Computed values

When KMgAuTe2 (Cmme) is calculated with r2SCAN+rVV10, the Te 5p electron count per atom (filled states) is 5.0 and the occupied Te 5p band centre relative to the VBM is -1.81 eV.
We ran r2SCAN+rVV10 on RaBiO2Br (Cmcm) and found that its Bi 6s electron count per atom (filled states) is 1.6, its occupied Bi 6s band centre relative to the VBM is -8.26 eV, its Bi 6p electron count per atom (filled states) is 1.5, its occupied Bi 6p band centre relative to the VBM is -2.93 eV, its O 2p electron count per atom (filled states) is 5.1 and its occupied O 2p band centre relative to the VBM is -1.90 eV.
We ran DFT (r2SCAN) on Mn₂NiZn (P4mm, tetragonal) and found that its Mn 3d electron count per atom (filled states) is 5.6, its occupied Mn 3d band centre relative to E_F is -3.31 eV, its Ni 3d electron count per atom (filled states) is 9.0, its occupied Ni 3d band centre relative to E_F is -1.92 eV, its Zn 3d electron count per atom (filled states) is 9.9 and its occupied Zn 3d band centre relative to E_F is -7.59 eV.
When Mg₆PdCd₂ (P6̄2m, hexagonal) is calculated with DFT (r2SCAN), the Pd 4d electron count per atom (filled states) is 9.7, the occupied Pd 4d band centre relative to E_F is -3.24 eV, the Cd 4d electron count per atom (filled states) is 10 and the occupied Cd 4d band centre relative to E_F is -9.27 eV.
When CaYAgAl (F4̄3m, cubic) is calculated with DFT (r2SCAN), the Y 4d electron count per atom (filled states) is 2.2, the occupied Y 4d band centre relative to E_F is -1.69 eV, the Ag 4d electron count per atom (filled states) is 9.8, the occupied Ag 4d band centre relative to E_F is -4.89 eV, the Al 3p electron count per atom (filled states) is 2.9 and the occupied Al 3p band centre relative to E_F is -1.37 eV.
We ran DFT (r2SCAN) on Ca₃Au₁₄Bi (P3m1, trigonal) and found that its Au 5d electron count per atom (filled states) is 9.8, its occupied Au 5d band centre relative to E_F is -4.51 eV, its Bi 6s electron count per atom (filled states) is 1.9, its occupied Bi 6s band centre relative to E_F is -10.85 eV, its Bi 6p electron count per atom (filled states) is 3.9 and its occupied Bi 6p band centre relative to E_F is -2.71 eV.
We ran DFT (r2SCAN) on Sr₈Rh₃Ag₂ (Cmmm, orthorhombic) and found that its Rh 4d electron count per atom (filled states) is 9.1, its occupied Rh 4d band centre relative to E_F is -1.38 eV, its Ag 4d electron count per atom (filled states) is 9.9 and its occupied Ag 4d band centre relative to E_F is -5.06 eV.
We ran DFT (r2SCAN) on CaYSi₂ (Cmcm, orthorhombic) and found that its Y 4d electron count per atom (filled states) is 2.3, its occupied Y 4d band centre relative to E_F is -2.38 eV, its Si 3p electron count per atom (filled states) is 3.2 and its occupied Si 3p band centre relative to E_F is -3.07 eV.